Formula & Symmetry & Theory & Result \\
\hline
CaPbTi$_2$O$_6$ & Amm2 & PBEsol & shear modulus 46 GPa; Young's modulus 117 GPa \\
ThZnAsN & P4/nmm & HSE06 with spin-orbit coupling where it matters, at 300 K & density-of-states mass of the electrons in HSE06 0.29 mₑ \\